clean Cu(111), O atom (in C4FeO4; bonded to C; one of 4 alike) of reacted Fe(CO)5 (split into C4FeO4 (on Cu) and CO (on Cu)), surface coverage 1.14 nm⁻² | PBEsol ΔSCF on r²SCAN+rVV10 geometries (remark: not checked against measurements; other products may be lower) | O 1s binding energy shift relative to the average over inequivalent O atoms bonded to C in gas-phase Fe(CO)<sub>5</sub>, with the adsorbate-free surface's work function added -3.49 eV
monoclinic Hf1 O4 Zr1 (space group Pc), Vac<sub>O</sub>–C<sub>O</sub> pair, polar orthorhombic phase, Hf and Zr in alternate (001) planes, charge -2, on the O site with 2 Hf at 2.13 to 2.25 Å and 2 Zr at 2.13 to 2.26 Å and the O site with 2 Hf at 2.12 to 2.24 Å and 2 Zr at 2.15 to 2.26 Å, atom: O with 1 Hf at 2.10 Å and 2 Zr at 2.12 Å, 2.9 Å from the defect | HSE06 ΔSCF on r²SCAN geometries (remark: such values missed their lab check) | ΔE<sub>B</sub>(O 1s) relative to the same site in the perfect lattice -0.57 eV | O 1s XPS chemical shift vs. the mean of all oxygen sites in the defect-free crystal -0.80 eV
amorphous In-Ga oxide (In:Ga = 2:1), O atom (of a hydroxyl; neighbours In at 2.17 Å (which has 6 O), In at 2.19 Å (6 O), In at 2.24 Å (6 O); H at 1.013 Å; 1.01 Å from the defect) at interstitial H (charge +1; as a hydroxyl; nearest metals In at 2.4 Å, In at 2.6 Å, In at 2.7 Å, In at 2.7 Å and Ga at 2.9 Å) | r²SCAN ΔSCF (remark: a learned potential made the glass; without the cell's charged background, about 0.2 eV higher per unit of positive charge) | ΔE<sub>B</sub>(O 1s) with respect to the pristine-film O average 1.31 eV
a-InGaZnO<sub>4</sub> (low density, 4.75 g/cc), O atom (of a hydroxyl; neighbours Ga at 1.92 Å (which has 4 O), In at 2.21 Å (5 O); H at 0.992 Å; 0.99 Å from the defect) at interstitial H (charge -1; as a hydroxyl; nearest metals Ga at 2.5 Å, Zn at 2.7 Å, In at 2.8 Å, In at 3.1 Å and In at 3.1 Å) | r²SCAN ΔSCF (remark: a learned potential made the glass; metals trap two of the electrons, and in HSE06 such forms are almost never as stable as charge +1; includes a lasting rearrangement of the glass; without the cell's charged background, about 0.2 eV higher per unit of positive charge) | ΔE<sub>B</sub>(O 1s) with respect to the pristine-film O average 1.37 eV
Ru(0001), with a quarter layer of O in hcp hollows (2×2), O atom (bonded to C and Al, and to Ru of the surface) of intact adsorbed AlMe2(OiPr), coverage 0.99 per nm² | RPBE ΔSCF on r²SCAN+rVV10 geometries (remark: not checked against measurements) | core-level O 1s binding-energy shift (relative to O bonded to C and Al in gaseous AlMe2(OiPr), after adding the adsorbate-free surface's work function) -0.93 eV
SiO<sub>2</sub> on a 4H-SiC(1-100) substrate, O atom (bonded to 1 H at 0.98 Å and 1 Si at 1.61 Å with an angle of 109°; bonded to the added H; 1.3 Å into the amorphous SiO2 from the interface) at interstitial H (charge -1; 0.6 Å into the amorphous SiO2 from the interface) in a stack | HSE06 ΔSCF (remark: atoms' shifts narrowly missed their lab check; one small model of the interface; the H stays a proton, with its electrons on the stack's own atoms) | O 1s chemical shift relative to the same atom in the absence of the defect -1.18 eV
α-quartz SiO<sub>2</sub> (space group P3<sub>2</sub>21), Vac<sub>O</sub>–Vac<sub>O</sub> pair, charge 0, atom: O with 2 Si at 1.61 Å, 5.3 Å from the defect | r²SCAN ΔSCF (remark: such values missed their lab check) | O 1s binding energy shift with respect to the pristine bulk -0.08 eV | initial-state contribution to the O 1s core-level shift relative to the perfect crystal -0.10 eV | final-state relaxation contribution to the O 1s BE shift from the perfect-lattice value 0.02 eV
m-phase HfO<sub>2</sub>(010) film between TiN(001) contacts, O atom (bonded to 3 Hf at 2.07 to 2.16 Å; 2.0 Å from the defect's centre; 3.6 Å into the monoclinic HfO2(010) from the electrode's outer plane) at an O vacancy (2.0 Å into the monoclinic HfO2(010) from the electrode's outer plane) in a stack | r²SCAN ΔSCF (remark: atoms' shifts narrowly missed their lab check; one small model of the interface; the stack has a lower, rebuilt form) | O 1s chemical shift relative to the same atom in the absence of the defect 0.72 eV